Simulation summary

Q: What does r²SCAN+rVV10 give for ZrVS4 [C2/m]?
A: The work function W of the 2D sheet is 6.25 eV, the net magnetic moment of the monolayer is 1 μB per formula unit, the out-of-plane distance between a layer's outermost nuclei is 2.94 Å, the monolayer strain on release from the crystal is 0.0 % and the centre-to-centre layer separation in the crystal is 5.79 Å.

Task: estimate the r²SCAN+rVV10 result for PaH2Cl2 [R-3m].
Answer: work function W of the 2D sheet 4.69 eV, net magnetic moment of the monolayer 1 μB per formula unit, out-of-plane distance between a layer's outermost nuclei 4.04 Å, monolayer strain on release from the crystal 0.0 % and centre-to-centre layer separation in the crystal 7.00 Å

Task: estimate the r²SCAN+rVV10 result for SnVSe4 [C2/m].
Answer: work function W of the 2D sheet 5.89 eV, net magnetic moment of the monolayer 0.27 μB per formula unit, out-of-plane distance between a layer's outermost nuclei 3.19 Å, centre-to-centre layer separation in the crystal 5.87 Å and shortest interlayer contact 3.44 Å

Q: What does r²SCAN+rVV10 give for Sn3IrS8 [R-3m]?
A: The work function W of the 2D sheet is 6.73 eV, the net magnetic moment of the monolayer is 1 μB per formula unit, the out-of-plane distance between a layer's outermost nuclei is 3.01 Å, the monolayer strain on release from the crystal is -0.7 %, the centre-to-centre layer separation in the crystal is 5.63 Å and the shortest interlayer contact is 3.42 Å.